Simulation summary

Ba2ZrSnO6 [P4/mmm, No. 123]
functional: DFT-PBEsol
crystal density: 6.737 g/cc
mean nearest-neighbour (NN) spacing: 2.237 Å
unit cell dimension a: 4.163 Å
lattice constant c: 8.256 Å
avg. NN distance at the Ba site (12 neighbors): 2.936 Å